At the HSE06 level, the (010) surface of Ge2Sb2Te5 (Cm) (6.0 Å film) shows an IP of 4.5 eV.

At the HSE06@PBE level, ordered Ge<sub>0.5</sub>Si<sub>0.5</sub>O<sub>2</sub> (Cmmm) shows a calculated bandgap energy of 5.1 eV.